Calculated properties

w-boron nitride (#186), (11-20) surface plane, 6.4 Å film by LDA (remark: doubtful: it includes the strain energy of another functional's geometry) => surface energy γ 2.76 J m⁻²
MgHgTe2 (R3m) by HSE06@PBE => theoretical lowest direct bandgap 0.948 eV
PtRh (#166) by r2SCAN => DOS near E_F (about ±0.4 eV) 1.525 states/eV per atom
trigonal magnesium arsenide, substitutional Si impurity at the As site (SiAs), 1 in 12 by PBEsol => length of lattice vector a 4.277 Å, cell parameter along the c axis 6.636 Å, average bond length at the dopant site (7 nearest neighbors) 2.717 Å, lattice volume change on a per-atom basis 0.063 %
NiPdGe2 (#26) by r2SCAN => DOS near E_F (about ±0.2 eV) 0.296 states/eV per atom
B1 strontium telluride by PBE => highest Gamma-point phonon wavenumber of the calculated cell 118.7 cm-1
argutite (germanium dioxide), (001) surface plane, 8.7 Å film by PBEsol => mean nearest-neighbour distance 1.821 Å, film thickness (nucleus to nucleus) 7.572 Å, minimum interatomic distance 1.795 Å
MgCdO2 (P4/mmm) by PBEsol => theoretical E_g 0.31 eV
Cu2AgCo2 (#12) by MACE-MPA-0 (machine-learned potential) => cell volume per atom 12.9 Å³ per atom
NiAs-type nickel(II) telluride (#194), (11-20) surface plane, 7.9 Å film by PBE (remark: doubtful: it includes the strain energy of another functional's geometry) => surface energy γ 0.45 J m⁻²
Zr2N2ClBr (#160) by PBE+D3(BJ) => average electron effective mass 0.85 m0
HfZrO4 (Pban) by PET-OMAD-S (machine-learned potential) => cell volume per atom 11.0 Å³ per atom
Mg2PBr (R3m), (11-20) surface, 8.5 Å film by SCAN => theoretical E_g 1.56 eV
CuBi (#194), (11-20) surface plane, 4.4 Å film by WC => DOS near E_F (about ±0.2 eV) 0.259 states/eV per atom
SnTiTe4 (#10), neutral Ti vacancy defect (VTi), 24-atom cell, from the pure elements by MACE-MPA-0 (machine-learned potential) (remark: doubtful: it includes the strain energy of another functional's geometry) => energy of formation 2.73 eV
In2PAs, slab model of the (11-20) surface, about 10 Å thick ({110} on the underlying cubic axes), with Al for the outermost In by PBEsol => work function 4.75 eV
SnGe2SeTe2 (Cm), (010) surface, 6.3 Å film by PW91 => ionization potential 4.66 eV
In2Bi2As3Br3, neutral Br vacancy defect (VBr) (site 1 of 3) in a sheet, 20-atom cell by rVV10 => thickness between the outermost atoms 7.699 Å, average outward breathing displacement of the defect's nearest neighbours -0.133 Å, maximum displacement of a host atom from its unrelaxed position 0.996 Å
Zn3Cd2S4Se (#160) by MS2 (remark: doubtful: it includes the strain energy of another functional's geometry) => E_f -0.66 eV atom⁻¹
VMgSbO6 (#8) by PET-OMAD-S (machine-learned potential) => highest Gamma-point phonon wavenumber of the calculated cell 916.5 cm-1
GeSi5N8 (Pm), O substituting for N (site 1 of 8), 12.5% O by PBE+D3(BJ) => theoretical largest gap near E_F 1.541 eV, theoretical E_LUMO − E_HOMO 0.308 eV
Ge5Si (#44), (100) surface plane, 4.0 Å film, hydrogen-capped by LDA => electron affinity 2.49 eV
2H-SnS2 (P-3m1), sheet, 1 layer by HSE06@PBE => theoretical E_g 2.37 eV; vs experiment: SnS2 (P-3m1): band gap = 2.27 eV (monolayer)
Ni2GeSi (P21), (001) surface, 13.8 Å film by PET-OMat-S (machine-learned potential) => surface energy γ 0.68 J m⁻²
CrTiO4 (#65), (010) surface plane, 9.7 Å film by WC (remark: doubtful: it includes the strain energy of another functional's geometry) => surface energy γ 0.73 J m⁻²
Ta2BP (#166), neutral C interstitial (C_i), 28-atom cell by r2SCAN => maximum displacement of a host atom from its unrelaxed position 0.718 Å
In5NAs4 (#160), (11-20) surface plane, 8.5 Å film by PBE => ionization potential 5.02 eV
BAs, (110) film, about 14 Å thick by HSE06+D3(BJ) => ionization potential 5.50 eV
Mo2Ta2S5Te3 (#8), substitutional In impurity at the Mo site (InMo) (12-fold site), 25% In by LDA (remark: doubtful: the average over energy may be far from the value at the Fermi level itself, and can even change the other way) => DOS near E_F (about ±0.4 eV) 0.338 states/eV per atom
Fe4O3F5 (Amm2), neutral O vacancy (site 2 of 3), 24-atom cell, from the pure elements by PBE => energy of formation 3.17 eV
Ge3C (#187), (11-20) surface plane, 9.1 Å film by PBE (remark: doubtful: the gap is so narrow that the bands may be crossed or inverted) => theoretical E_g 0.02 eV
Au5Pt (#12), (100) surface plane, 14.2 Å film by PBE => DOS near E_F (about ±0.2 eV) 0.401 states/eV per atom